First-principles data

InGaZnO4 with an amorphous structure, O atom (bonded to 1 In and 3 Zn; 3.63 Å from the defect) at interstitial H (charge +1; as a hydroxyl; nearest metals Ga at 2.4 Å, Ga at 2.5 Å, In at 2.5 Å, In at 2.6 Å and Zn at 3.3 Å)
functional: r2SCAN
remark: such values missed their lab check; a learned potential made the glass
¹⁷O quadrupolar coupling constant C_Q: 1.91 MHz
EFG asymmetry parameter η: 0.65